First-principles data

With DFT (PBEsol), we obtain for randomly placed In atoms on Rh sites in Rh [Fm-3m] (2.9 per 100 lattice sites) a shortest distance from In to the nearest In of 2.83 Å, a shortest distance from In to the nearest Rh of 2.66 Å and a shortest distance from Rh to the nearest Rh of 2.60 Å.